First-principles data

Task: estimate the r2SCAN+rVV10 result for NaOs2O2Br6 in Immm.
Answer: calculated bandgap 0.00 eV

Task: estimate the DFT-r2SCAN result for Sc4In5Ga2 in P2/m.
Answer: mean atoms-in-molecules (AIM) charge on Sc 1.37 e, mean atoms-in-molecules (AIM) charge on In -0.67 e and mean atoms-in-molecules (AIM) charge on Ga -1.06 e